Simulation summary

## MoWCr4 (space group F-43m), 1 + 1 superlattice
optPBE-vdW results
N(E) within ~0.4 eV of EF: 1.366 states/eV per atom

## LaCuAuGaGe (space group Imm2), 1 + 1 superlattice
DFT (r2SCAN) results
volume per atom: 19.6 Å³ per atom

## MnCoNi2 (space group P4/mmm)
BLYP results
magnetization M: 1.14 μ_B/atom

## Ag2CuNi (space group Cmm2), 2 + 2 superlattice
WC results
volume per atom: 13.9 Å³ per atom